Calculated properties

With transition-state theory on HSE06-D3(BJ)//r2SCAN+rVV10, we obtain for the reaction [C4H9O3P]H* + MoO2Cl2 → [C4H9O3P]MoO2Cl* + HCl at a full inhibitor layer of butylphosphonic acid (bound by BuPO3H2 + OH* → PC4H10O3* + H2O; 5.4 per nm²), less one molecule per cell, on a-Al2O3 with an OH site density of 7.2 sites/nm² (1.11 nm² surface unit cell, gas-phase pressure of 10 Pa) (remark: not checked against measurements; no saddle was found; one patch of a glass that a learned potential made; the products lie above the transition state; the reference layer relaxed to a lower form; the slab has a lower form; with estimated vibrations) a log10 of the net rate per site in s⁻¹, ignoring competing reactions (250 °C) of 2.7, a log10 of the net rate per site in s⁻¹, ignoring competing reactions (400 °C) of 1.9 and a log10 of the net rate per site in s⁻¹, ignoring competing reactions (550 °C) of 1.4.